Computed values

bare WC(0001), ending in W, ordered monolayer of the carboxylic acid C9H18O2 (R-COOH → RCOO* + ½ H2, R = octyl), 5.47 molecules per nm², 2 per cell by rev-vdW-DF2 (remark: this kind of calculation missed its lab check; such tilts were far too large) => average cant angle of the tails, measured from the surface normal 31.5 deg
bare monoclinic ZrO2(-111), ordered monolayer of the phosphonic acid C11H23O3P (R-PO(OH)2 → RPO3H* + H*, R = undec-10-enyl, H* on a surface anion), 4.51 molecules per nm², 2 per cell by rev-vdW-DF2 (remark: this kind of calculation missed its lab check; such tilts were far too large; a proton has passed between the heads, so the equation gives their average form) => average cant angle of the tails, measured from the surface normal 15 deg
bare tetragonal SrTiO3(001), TiO2-ended, ordered monolayer of the sulfonic acid C6H6O3S (R-SO3H → RSO3* + H*, R = phenyl, H* on a surface anion), 4.95 molecules per nm², 3 per cell by rev-vdW-DF2 (remark: this kind of calculation missed its lab check; such tilts were far too large) => average cant angle of the tails, measured from the surface normal 16 deg
clean NiAl(110) surface, ordered monolayer of the carboxylic acid C9H18O2 (R-COOH → RCOO* + ½ H2, R = octyl), 3.46 molecules per nm², 2 per cell by rev-vdW-DF2 (remark: this kind of calculation missed its lab check; such tilts were far too large) => average cant angle of the tails, measured from the surface normal 52.5 deg
uncoated beta-Ga2O3(010), ordered monolayer of the phosphonic acid C6H7O3P (R-PO(OH)2 → RPO3H* + H*, R = phenyl, H* on a surface anion), 2.91 molecules per nm², 2 per cell by rev-vdW-DF2 (remark: this kind of calculation missed its lab check; such tilts were far too large; protons moved, so the layer isn't quite the equation's product; includes a rearrangement of the surface) => average cant angle of the tails, measured from the surface normal 26.5 deg
Nb(110) (clean surface), ordered monolayer of the amine C8H19N (R-NH2 → RNH2*, R = octyl), 3.72 molecules per nm², 2 per cell by rev-vdW-DF2 (remark: this kind of calculation missed its lab check; such tilts were far too large) => average cant angle of the tails, measured from the surface normal 50.5 deg
bare CoSi2(111), ending in a Si-Co-Si trilayer, ordered monolayer of the thiol C4H10S (R-SH → RS* + ½ H2, R = butyl), 4.1 molecules per nm², 2 per cell by rev-vdW-DF2 (remark: this kind of calculation missed its lab check; such tilts were far too large) => average cant angle of the tails, measured from the surface normal 30.5 deg
clean RuAl(110) surface, ordered monolayer of the carboxylic acid C13H26O2 (R-COOH → RCOO* + ½ H2, R = dodecyl), 5.32 molecules per nm², 2 per cell by rev-vdW-DF2 (remark: this kind of calculation missed its lab check; r2SCAN+rVV10's magnetism here may be an artefact; such tilts were far too large) => average cant angle of the tails, measured from the surface normal 30.5 deg
clean ZrN(100) surface, ordered monolayer of the thiol C4H10S (R-SH → RS* + ½ H2, R = butyl), 3.82 molecules per nm², 2 per cell by rev-vdW-DF2 (remark: this kind of calculation missed its lab check; such tilts were far too large) => average cant angle of the tails, measured from the surface normal 57.5 deg
bare wurtzite ZnO(10-10), ordered monolayer of the carboxylic acid C9H18O2 (R-COOH → RCOO* + H*, R = octyl, H* on a surface anion), 4.47 molecules per nm², 3 per cell by rev-vdW-DF2 (remark: this kind of calculation missed its lab check; such tilts were far too large) => average cant angle of the tails, measured from the surface normal 36.3 deg
clean AlN(10-10) surface, ordered monolayer of the thiol C7H8S (R-SH → RS* + H*, R = benzyl, H* on a surface anion), 2.59 molecules per nm², 2 per cell by rev-vdW-DF2 (remark: this kind of calculation missed its lab check; such tilts were far too large) => average cant angle of the tails, measured from the surface normal 80 deg
Ta(110) (clean surface), ordered monolayer of the thiol C6HF5S (R-SH → RS* + ½ H2, R = pentafluorophenyl), 3.26 molecules per nm², 2 per cell by rev-vdW-DF2 (remark: this kind of calculation missed its lab check; such tilts were far too large; a ring has leant over, and binds through its carbons) => average cant angle of the tails, measured from the surface normal 51.5 deg
clean (1-102) facet of α-phase Al2O3, ordered monolayer of the amine C6H7N (R-NH2 → RNH2*, R = phenyl), 2.74 molecules per nm², 2 per cell by rev-vdW-DF2 (remark: this kind of calculation missed its lab check; such tilts were far too large) => average cant angle of the tails, measured from the surface normal 47.5 deg
Ni(111) (clean surface), ordered monolayer of the thiol C11H25NS (R-SH → RS* + ½ H2, R = 11-aminoundecyl), 5.5 molecules per nm², 2 per cell by rev-vdW-DF2 (remark: this kind of calculation missed its lab check; such tilts were far too large) => average cant angle of the tails, measured from the surface normal 21.5 deg
unpassivated (110) face of rutile-structured SnO2, ordered monolayer of the thiol C7H8S (R-SH → RS* + H*, R = benzyl, H* on a surface anion), 4.66 molecules per nm², 2 per cell by rev-vdW-DF2 (remark: this kind of calculation missed its lab check; sensitive to the slab's thickness; such tilts were far too large) => average cant angle of the tails, measured from the surface normal 13 deg
monoclinic HfO2(001) hydroxylated to 7.6 bridging OH nm⁻², ordered monolayer of the aminosilane C16H37NSi (O-H* + R-SiMe2(NMe2) → O-SiMe2R* + HNMe2, R = dodecyl), 2.53 molecules per nm², 2 per cell by rev-vdW-DF2 (remark: this kind of calculation missed its lab check; such tilts were far too large) => average cant angle of the tails, measured from the surface normal 59 deg
bare MgO(100), ordered monolayer of the phosphonic acid C12H27O3P (R-PO(OH)2 → RPO3H* + H*, R = dodecyl, H* on a surface anion), 4.55 molecules per nm², 2 per cell by rev-vdW-DF2 (remark: this kind of calculation missed its lab check; such tilts were far too large; protons moved, so the layer isn't quite the equation's product; the molecules pull a cation off the surface, and may etch it) => average cant angle of the tails, measured from the surface normal 39 deg
clean anatase TiO2(101) surface, ordered monolayer of the thiol C11H25NS (R-SH → RS* + H*, R = 11-aminoundecyl, H* on a surface anion), 5.17 molecules per nm², 2 per cell by rev-vdW-DF2 (remark: this kind of calculation missed its lab check; such tilts were far too large; protons moved, so the layer isn't quite the equation's product) => average cant angle of the tails, measured from the surface normal 30.5 deg
clean TiN(100) surface, ordered monolayer of the amine C4H11N (R-NH2 → RNH2*, R = butyl), 3.2 molecules per nm², 2 per cell by rev-vdW-DF2 (remark: this kind of calculation missed its lab check; such tilts were far too large) => average cant angle of the tails, measured from the surface normal 65.5 deg
unpassivated (110) face of rutile-structured GeO2, ordered monolayer of the sulfonic acid C12H26O3S (R-SO3H → RSO3* + H*, R = dodecyl, H* on a surface anion), 3.74 molecules per nm², 2 per cell by rev-vdW-DF2 (remark: this kind of calculation missed its lab check; sensitive to the slab's thickness; such tilts were far too large) => average cant angle of the tails, measured from the surface normal 49 deg
bare RuO2(110), ordered monolayer of the sulfonic acid C4H10O3S (R-SO3H → RSO3* + H*, R = butyl, H* on a surface anion), 3.4 molecules per nm², 2 per cell by rev-vdW-DF2 (remark: this kind of calculation missed its lab check; r2SCAN+rVV10's magnetism here may be an artefact; such tilts were far too large; without spin, though the layer may be magnetic) => average cant angle of the tails, measured from the surface normal 42.5 deg
Rh(111) (clean surface), ordered monolayer of the thiol C11H24OS (R-SH → RS* + ½ H2, R = 11-hydroxyundecyl), 4.6 molecules per nm², 2 per cell by rev-vdW-DF2 (remark: this kind of calculation missed its lab check; such tilts were far too large) => average cant angle of the tails, measured from the surface normal 38.5 deg
bare θ-TaN(0001), ending in Ta, ordered monolayer of the amine C10H6F17N (R-NH2 → RNH2*, R = 1H,1H,2H,2H-perfluorodecyl), 3.84 molecules per nm², 2 per cell by rev-vdW-DF2 (remark: this kind of calculation missed its lab check; such tilts were far too large) => average cant angle of the tails, measured from the surface normal 16.5 deg
Al(111) (clean surface), ordered monolayer of the phosphonic acid C18H39O3P (R-PO(OH)2 → RPO3H* + ½ H2, R = octadecyl), 4.15 molecules per nm², 2 per cell by rev-vdW-DF2 (remark: this kind of calculation missed its lab check; such tilts were far too large) => average cant angle of the tails, measured from the surface normal 46 deg